Calculations on monoclinic (P21/c) ZrO2 with Ca on 3.12% of the cation sites and compensating vacancies on 1.56% of the O sites (clamped to the polar phase's (111) plane at +2% biaxial strain, in its own lowest orientation, one quasi-random Zr31CaO63 cell) with DFT-PBEsol (remark: not checked against measurements) yield an energy relative to the polar o-phase (Pca2_1) film of -15.2 meV per formula unit.

With HSE06 on r²SCAN+rVV10 geometries, we obtain for Pca2₁ Hf0.5Zr0.5O2 with 6.25% Ce on the cation sites (in-plane lattice fixed to the polar phase's (111) plane at +3% biaxial strain, most stable orientation of this phase, one Hf15Zr15Ce2O64 special quasirandom structure) (remark: not checked against measurements) an energy relative to the polar o-phase (Pca2_1) film of 0.0 meV per formula unit.